compound & space group & functional & net spin moment [μB/atom] \\
\hline
CsTlHfO$_3$ & #11 & hybrid DFT (HSE06) & 0.00 \\
ZrCu$_3$Be$_2$ & #191 & DFT (r2SCAN) & 0.00 \\